Simulation summary

| compound | symmetry | method | remark | result |
|---|---|---|---|---|
| CsRbLi4Cl6 | C2/m, #12 | DFT-PBEsol | - | static permittivity 12 |
| RuCu2Al | F-43m, #216 | HSEsol | without LO-TO splitting | top optical phonon 317 cm⁻¹ |
| CaSn4Se3S2 | Cm, #8 | DFT-PBEsol | - | computed smallest direct gap 0.175 eV |
| Ba4MgAl | P4/mmm, #123 | DFT-HSE06 | - | elastic constant C33 19.06 GPa; elastic constant C44 9.80 GPa; Poisson's ratio (Hill average) 0.191; longitudinal speed of sound in a polycrystal 2.805 km/s; transverse speed of sound in a polycrystal 1.734 km/s; elastic Debye temperature 156.7 K |